Calculated properties

r²SCAN+rVV10//rev-vdW-DF2 gives O on PtSi(011) (b < a < c), Si-terminated and precovered with 15.8 Si adatoms/nm² (in-plane cell area 1.58 nm²) (remark: the same calculation in rev-vdW-DF2 missed its lab check on clean surfaces; the surface itself rearranges; the search may have missed a lower arrangement of the layer) an adsorption energy difference from the bare surface (positive if weaker) of -0.65 eV.

HSE06 on r²SCAN+rVV10 geometries gives a bilayer of MoSSe (Se-Mo-S from the bottom) on MoSSe (S-Mo-Se from the bottom) in AbA BcB stacking (at +2% biaxial strain, sites lettered from the bottom, anions in capitals) (remark: not checked against measurements) an energy separation of the two uppermost valence bands at the K point of 47 meV and an interlayer electrostatic potential difference (top minus bottom, averaged over each layer's atoms) of -39.9 mV.

r²SCAN gives interstitial C at the threading edge (a-type) dislocation in SiC in P63mc (4H polytype, Burgers vector 1/3⟨11-20⟩, line along [0001], glide plane (1-100), lowest core structure found, one defect per 10.1 Å of line) a V_rel in bulk (charge state 0) of 13.3 Å3.

r²SCAN ΔSCF on r²SCAN+rVV10 geometries predicts that a C atom (in C10H14IrO4; bonded to 3 H and C; C-C 1.52 Å; one of 2 alike) of the adsorbed product of the step O-H* + Ir(acac)3 → O-Ir(acac)2* + Hacac on hydroxyl-terminated α-Al2O3(0001) at a bridging OH coverage of 15.3 nm⁻² (at a coverage of 0.73/nm²) (remark: not checked against measurements; the product may have lower forms) has a core-level C 1s binding-energy shift (relative to C bonded to 3 H and C in gaseous Ir(acac)3) of -1.34 eV, an initial-state part of the C 1s shift (relative to C bonded to 3 H and C in gaseous Ir(acac)3) of -0.72 eV and a final-state (screening) part of the C 1s shift (relative to C bonded to 3 H and C in gaseous Ir(acac)3) of -0.62 eV.

ωB97M-V//r²SCAN+rVV10 gives the reaction H(g) + Cl* → HCl(g) (abstraction by a radical) at a surface C atom on diamond (110) (H-terminated apart from the reacting site) (H on an adjacent C, 1.07 nm² surface cell) (remark: r2SCAN+rVV10 missed its lab check on barriers; no saddle was found) an energetic span δE, max(Ej − Ei) with state j after state i, desorption included of 0.22 eV.

HSE06 on r²SCAN geometries gives InAlP2 (P-4m2) with 6.25% of the P sites occupied by Se (1.4×10²¹ cm⁻³) (periodically doped ordered alloy, neutral impurities, r2SCAN cell parameters from before doping, excluding SOC) (remark: not checked against measurements) a doping-induced valence band edge shift (aligned at the host cores) of -0.104 eV, a Bloch character retained by the valence band edge of 97 %, a selenium character of the valence band edge of 2.9 %, a doping-induced conduction band edge shift (aligned at the host cores) of -0.130 eV, an unfolded weight at the conduction band edge Ec of 93 % and a percentage contribution of selenium to the conduction band minimum (CBM) of 3.5 %.

r²SCAN gives interstitial H in amorphous In-W oxide (In:W = 5:1) (165-atom sample no. 2) (remark: a learned potential made the glass; the activation energy is too high, to judge by measurements on In-Ga-Zn oxides) a minimax barrier for long-range diffusion starting at the lowest-energy site, charge state +1 of 1.70 eV.

HSE06 ΔSCF on HSE06+D3(BJ) geometries predicts that a Hf atom (bonded to 6 O at 1.95 to 2.69 Å; 2.5 Å from the defect's centre; 2.5 Å into the amorphous HfO2 from the interface) at an O vacancy (charge +2; 1.1 Å into the amorphous HfO2 from the interface) in a stack of monolayer MoS2 capped with amorphous HfO2 (remark: atoms' shifts narrowly missed their lab check; one small model of the interface; the defect has rebonded away from its first site; the frozen core made Hf's shifts 21% too large in test molecules) has a hafnium 4f binding energy minus its average over the interior of the amorphous HfO2 lacking the defect of 0.03 eV.

binary-encounter-Bethe (BEB) theory on G0W0 levels//ωB97X-D3(BJ) predicts that gaseous Ru(Me-amd)(CO) (name: carbonyl(N,N'-dimethylacetamidinato)ruthenium) (remark: not checked against measurements) has a total electron-impact ionization cross section at 8 eV of 0.273 Å², a total electron-impact ionization cross section at 10 eV of 1.55 Å², a total electron-impact ionization cross section at 12 eV of 3.12 Å², a total electron-impact ionization cross section at 15 eV of 5.81 Å², a total electron-impact ionization cross section at 20 eV of 11.4 Å² and a total electron-impact ionization cross section at 30 eV of 19.2 Å².

r²SCAN+rVV10 predicts that the reaction Sn (adatom) + Ga (top layer) → Sn (top layer) + Ga (adatom) (incorporation of an adatom) on clean (110) surface of GaAs (A = 1.35 nm² per surface cell) has a Bader charge of the Sn adatom of 0.37 e and a net Bader charge of the top-layer Sn atom of 0.64 e.

r²SCAN-D4//rev-vdW-DF2 gives solid C12H27S3Sb (SMILES CC(C)(C)[S][Sb]([S]C(C)(C)C)[S]C(C)(C)C) (molecular crystal, space group P63, 2 formula units per primitive cell, an ordered model of a disordered crystal) (remark: the same calculation in rev-vdW-DF2 missed its lab check on differences between like compounds) a solid-to-gas enthalpy change at 298 K of 106.7 kJ/mol.

RPBE//rev-vdW-DF2 predicts that the reaction Ir(MeCp)(chd)* → Ir(chd)* + (MeCp)* on Ir(111) precovered with 5.6 NH per nm² (1.61 nm² cell, chd: 1,3-cyclohexadiene) (remark: the layer has a lower arrangement that the search missed; the search may have missed a lower arrangement of the layer; DFT didn't follow the whole path; the reactant is unbound in this method, so this means little) has an activation energy from the adsorbed reactant of 2.22 eV.

RPBE predicts that W on the Cu site at the (112)[1-10] symmetric tilt grain boundary in θ-CuAl2 (0.83 nm² per solute atom) (remark: not checked against measurements) has a minimum segregation energy over all sites, relative to a substitutional site in bulk CuAl2 (negative if bound) of -0.71 eV.

HSE06 ΔSCF gives a Ge atom (bonded to 3 Si at 2.42 to 2.71 Å and 1 Ge at 2.44 Å; 3.5 Å from the defect's centre; 6.5 Å into the Si0.75Ge0.25 from the other interface) at a Si vacancy (charge -2; 8.9 Å into the Si0.75Ge0.25 from the interface) in a stack of film of SiO2 on (001) Si0.75Ge0.25 fully strained to Si (remark: atoms' shifts narrowly missed their lab check; one small model of the interface; the alloy is an ordered stand-in) a ΔEB(Ge 2p) with respect to the mean EB inside the Si0.75Ge0.25 without the defect of -0.96 eV.

B2GP-PLYP-D3(BJ)//ωB97X-D3(BJ) predicts that the gas-phase dissociative electron attachment e⁻ + PdMe2(PMe3) → PdMe(PMe3) + CH3⁻ (remark: not checked against measurements) has a thermodynamic threshold energy at 0 K of 2.20 eV.

r²SCAN gives an O atom (bonded to 2 In, 1 Ga and 1 Zn; 3.03 Å from the defect) at an O vacancy holding one H (charge -1; as H on metal; the missing O was bonded to 1 In, 1 Ga and 1 Zn; nearest metals Ga at 1.5 Å, In at 1.8 Å, Zn at 2.1 Å, In at 3.6 Å and In at 3.6 Å) in amorphous multicomponent oxide with In, Ga and Zn cations in a mole ratio of 2:1:1 (remark: not checked against measurements; a learned potential made the glass; it may ionize in a larger cell; metals trap two of the electrons, and in HSE06 such forms are almost never as stable as charge +1; without the cell's charged background, about 0.2 eV higher per unit of positive charge; with the core hole its sign may differ) an initial-state O 1s core-level binding energy shift relative to the O average in the defect-free film of 0.01 eV and an initial-state O 1s core-level binding energy shift relative to the same atom in the defect-free structure of -0.19 eV.

PBE0-D3(BJ) on r²SCAN+rVV10 geometries gives the reaction Zn-O + H2 → Zn-H + H-O of one molecule with one Zn-O bond in amorphous phase of Zn2SiO4 (single typical site, bond length 2.07 Å, first shell of target Zn: 5 O, of leaving O: 1 Si and 3 Zn, angles to the bond at O: 96°, 117°, 121°) (remark: the same calculation in r2SCAN+rVV10 missed its lab check on reaction energies; a learned potential made the glass; other bonds change too; the search is unsure in glasses with a metal; reducing the cations instead may be far more favourable) a ΔEr with respect to the isolated gas molecule and the empty glass host (exothermic if < 0) of 1.42 eV.

HSE06 on r²SCAN geometries gives an O atom (bonded to 1 In and 2 Ga at 1.93 to 2.04 Å) in amorphous InGaO_x (In/Ga = 3/1) (melt-quench model no. 5, without defects) (remark: such values missed their lab check; a learned potential made the glass) a ¹⁷O QCC (C_Q) of 5.32 MHz.

optB88-vdW//rev-vdW-DF2 predicts that loss of one H atom from adsorbed CHCHCHCHCH to the surface, forming CHCHCHCHC* and H*, on Si-terminated Mo5Si3(110) (remark: not checked against measurements) has a surface reaction energy ΔE, each adsorbate in its own cell of 0.02 eV.

ωB97M-V/SMD//B3LYP-D4 gives the aqueous oxidation of the Si-Ge bond of SiH2(GeH3)-GeH3 (a cluster model of SiGe) by H2O2 (4 further explicit waters, etchant at 1 mol/L, one-step oxidation) (remark: this method missed its lab check) an Eel(reactant complex) − Eel(separated reactants) of -23.5 kJ/mol, an electronic energy of the transition state relative to the separated reactants (Si-O forms, Ge-O forms, Si-Ge breaks, O-O breaks and 4 H transfers) of 80.8 kJ/mol and an electronic energy of the product complex relative to the isolated reactants of -453.7 kJ/mol.

GGA-PBEsol gives the band of the rock of CH2 bonded to C and Zn (mixed with the motion of the slab's own bonds; one mode per cell) at the reacting site after the step O-SiMe3* + ZnEt2 → O-ZnEt* + SiMe3Et (earlier: SiMe3(NMe2) binds at O-H and loses NMe2 as HNMe2) on OH-terminated α-cristobalite SiO2(101) with 4.9 single Si-OH groups per nm² (in-plane cell area of 1.6 nm²) (remark: not checked against measurements; the product may have lower forms; less sure, as it couples to atoms that were held; rough, from few k-points) a total in-plane IR intensity per cell (both components added) of 21 km/mol.

r²SCAN predicts that a Zn atom (bonded to 4 O; to 5 O without the defect; 2.29 Å from the defect) at an O vacancy (charge +2; the missing O was bonded to 1 In, 1 Ga and 2 Zn; nearest metals In at 2.2 Å, Zn at 2.3 Å, Ga at 2.5 Å, Zn at 2.6 Å and In at 3.6 Å) in amorphous multicomponent oxide with In, Ga and Zn cations in a mole ratio of 3:2:1 (remark: such values missed their lab check; a learned potential made the glass; includes a lasting rearrangement of the glass) has a ⁶⁷Zn quadrupolar coupling constant C_Q of 18.2 MHz and a η (EFG) of 0.18.

HSE06 on r²SCAN geometries predicts that cubic ZnS (F-43m) with a 3.12% Cl fraction on the S sublattice (8.0×10²⁰ cm⁻³) (periodically repeated neutral dopants, lattice constants fixed at the undoped r2SCAN values, no SOC) (remark: this method missed its lab check) has a calculated band gap change of the undoped host at the same electron concentration in a jellium background of -0.094 eV.

r²SCAN predicts that an In atom (with a share of the trapped electrons; neighbours O at 2.11, 2.13, 2.38 and 2.56 Å; nearest metal In at 2.81 Å; 1.45 Å from the defect) at an O vacancy with one H 2.2 Å away (charge -1; as H on metal; the missing O was bonded to 2 In and 1 Ga; the metals nearest to the vacant site are In at 1.4 Å, In at 1.9 Å, Ga at 2.9 Å, Zn at 3.0 Å and Ga at 3.1 Å) in low-density amorphous InGaZnO4 (5.53 g/cm³) (remark: a learned potential made the glass; it may ionize in a larger cell; metals trap two of the electrons, and in HSE06 such forms are almost never as stable as charge +1) has a gain ΔNs in sphere-integrated s-state occupation, referenced to the same atom in the defect-free system of 0.22.

rev-vdW-DF2 predicts that the reaction Ru(PhEt)(chd)* + O* → Ru(chd)* + cyclo[C(CH2CH3)CH(O)CHCHCHCH]* on Ru(10-11) (PhEt: ethylbenzene, chd: 1,3-cyclohexadiene) (remark: this method puts whole depositions too far uphill; an adsorbed state has a lower form, perhaps behind a barrier; an adsorbate's ring lies on the surface, and has nearly left its metal) has a surface reaction energy ΔE, each adsorbate in its own cell of -1.91 eV.

ωB97M-V/SMD//B3LYP-D4 with 12 explicit outer waters gives [Ti(H3SiO4)2(OH)3(H2O)]⁻ dissolved in water (octahedral, singlet, ligand bound by 2 O, protonated at O ×6; ligand, in any protonation state: silicate) a total charge on the outer waters from IAO population analysis of 0.00 e.

r²SCAN on HSE06 geometries predicts that substitutional C on the O site adjacent to substitutional Cl on the O site in beta-Ga2O3 in C2/m (charge 0, spin 1/2, on the O site with 3 Ga at a mean 1.91 Å and the O site with 4 Ga at a mean 2.01 Å, about Cs symmetry, nucleus: Ga with 3 O at 1.84 to 1.88 Å and 1 C at 1.91 Å, 1.91 Å from the atom with the most spin) (remark: this charge is never the stable one) has a ⁶⁹Ga nuclear quadrupole coupling eQV_zz/h of -47.6 MHz and a N↑ − N↓ in the atom's Voronoi cell of 0.004 electrons.

HSE06 ΔSCF on r²SCAN geometries predicts that a substitutional Ga atom adjacent to an O interstitial defect in Ge (at the measured lattice, charge -1, atom: Ge with 1 O at 1.81 Å, 1 Ga at 2.41 Å and 2 Ge at 2.42 Å, 1.8 Å from the defect) (remark: such values missed their lab check; one k-point can split like atoms by about 0.3 eV; it made Ge-O's shifts about four times too small) has a Ge 2p XPS chemical shift relative to the defect-free host of -0.36 eV.

HISS + transition-state theory with r²SCAN prefactors predicts that H_i defect in amorphous In-Ga-Zn oxide, cation ratio In:Ga:Zn = 10:1:1 (structure 5, 177 atoms per cell) (remark: a learned potential made the glass; the activation energy is too high, to judge by measurements) has a log10 D (cm²/s) at 100 °C, q = +1 of -22.0, a log10 D (cm²/s) at 200 °C, q = +1 of -17.5, a log10 D (cm²/s) at 300 °C, q = +1 of -14.5 and a log10 D (cm²/s) at 400 °C, q = +1 of -12.5.

DD-PBE0 on HSE06 geometries gives substitutional Tc on the In site in bixbyite In2O3 (charge +2, spin 1, on the In site with 6 O at a mean 2.19 Å, about C2 symmetry, nucleus: In with 6 O at 2.10 to 2.37 Å, 3.41 Å from the atom with the most spin, mean of 2 alike) (remark: the isotropic part lacks core polarization) an indium-115 isotropic HFC constant of 40.7 MHz and a ¹¹⁵In anisotropic HF coupling A_aniso (A∥ = A_iso + 2A_aniso) of 1.50 MHz.

DD-PBE0 on r²SCAN geometries predicts that an extra Mn atom in amorphous Al2O3 (Fermi level at mid-gap) (remark: not checked against measurements; a learned potential made the glass) has a lowest-energy charge state of 2 e.

r²SCAN predicts that Au replacing Hf at the I2 fault, (0001) plane, in hexagonal Hf in P6_3/mmc (remark: this method missed its lab check) has a Δγ per 1% of sites (dilute random solution estimate) of -22.8 mJ/m².